Mn-Fe-Pt compound MnFePt<sub>6</sub> (P4/mmm, no. 123) | WC | magnetic moment 1.10 Bohr magnetons per atom
L12 Fe<sub>3</sub>Pt (Pm-3m, no. 221), at 9 GPa | r2SCAN meta-GGA (remark: doubtful) | magnetic moment 2.28 Bohr magnetons per atom [experiment: Fe3Pt (Cu3Au type, Pm-3m) at ambient pressure: saturation moment per atom = 2.24 μB (0 K, ordered state)]
Fe-Co-Pt-Pd compound FeCoPtPd (Pmmm, no. 47) | DFT (PBEsol) | magnetic moment 1.37 Bohr magnetons per atom
iron manganese silicide (FeMn<sub>3</sub>Si<sub>4</sub>) (R3, no. 146) | DFT (PBEsol) | magnetic moment 0.34 Bohr magnetons per atom
Ba<sub>2</sub>Fe<sub>2</sub>OS<sub>2</sub>F<sub>2</sub> (I4/mmm, no. 139), -2.4% uniaxial strain along [001] | DFT (PBEsol) | magnetic moment 0.84 Bohr magnetons per atom
lanthanum silver chromium oxide (LaAgCrO<sub>4</sub>) (P4/nmm, no. 129) | r2SCAN meta-GGA | magnetic moment 0.29 Bohr magnetons per atom
hexagonal BaVSe<sub>3</sub> | r2SCAN meta-GGA | magnetic moment 0.20 Bohr magnetons per atom
rubidium iron fluoride (Rb<sub>3</sub>FeF<sub>6</sub>) (I4/mmm, no. 139) | DFT (PBE) | magnetic moment 0.50 Bohr magnetons per atom
cadmium chromium selenide (CdCrSe<sub>2</sub>) (R3m, no. 160), -1% uniaxial strain along [11-20] | DFT (PBEsol) | magnetic moment 1.00 Bohr magnetons per atom
yttrium iron oxide (YFeO<sub>3</sub>) (R-3c, no. 167), on the lattice of YCoO3 | DFT-LDA | magnetic moment 0.20 Bohr magnetons per atom
O3-KCrS<sub>2</sub> | B3LYP | magnetic moment 0.75 Bohr magnetons per atom
vanadium cadmium nitride (V<sub>3</sub>CdN) (Pm-3m, no. 221) | DFT (PBEsol) | magnetic moment 0.01 Bohr magnetons per atom
sodium manganese vanadium oxide (Na<sub>2</sub>Mn<sub>3</sub>VO<sub>8</sub>) (R-3m, no. 166) | WC | magnetic moment 0.73 Bohr magnetons per atom
yttrium cobalt phosphide (YCo<sub>4</sub>P<sub>12</sub>) (Im-3, no. 204) | DFT (PBE) | magnetic moment 0.00 Bohr magnetons per atom
indium vanadium oxide (InVO<sub>3</sub>) (R3c, no. 161), -3.6% uniaxial strain along [0001], other dimensions held | DFT (PBEsol) | magnetic moment 0.39 Bohr magnetons per atom
magnesium cadmium copper oxide (MgCdCu<sub>2</sub>O<sub>4</sub>) (Pm, no. 6), +2.4% shear strain between [010] and [100] | DFT (PBE) | magnetic moment 0.19 Bohr magnetons per atom
zirconium iron aluminum antimonide (Zr<sub>4</sub>Fe<sub>6</sub>AlSb) (P-3m1, no. 164), spins alternating (0001) planes | DFT (PBEsol) | magnetic moment 0.00 Bohr magnetons per atom
Ta-Nb-Co compound TaNbCo<sub>4</sub> (P-6m2, no. 187), +1.6% biaxial strain in the (0001) plane, other dimensions held | DFT (PBE) | magnetic moment 0.40 Bohr magnetons per atom
LiFeAs2O7 (C2) | DFT (PBE) | magnetic moment 0.45 Bohr magnetons per atom
CoCu (P-6m2) | DFT (PBEsol) | magnetic moment 0.78 Bohr magnetons per atom
chromium titanium hafnium nitride (CrTiHfN<sub>3</sub>) (Imm2, no. 44) | BLYP | magnetic moment 0.31 Bohr magnetons per atom
copper zinc tin oxide (CuZnSn<sub>2</sub>O<sub>6</sub>) (R3, no. 146) | PBE+D3 | magnetic moment 0.10 Bohr magnetons per atom
copper bismuth manganese oxide (Cu<sub>2</sub>BiMn<sub>3</sub>O<sub>8</sub>) (P31c, no. 159) | r2SCAN meta-GGA | magnetic moment 0.71 Bohr magnetons per atom
chromium platinum oxide (Cr<sub>7</sub>PtO<sub>12</sub>) (R-3, no. 148) | r2SCAN meta-GGA | magnetic moment 1.00 Bohr magnetons per atom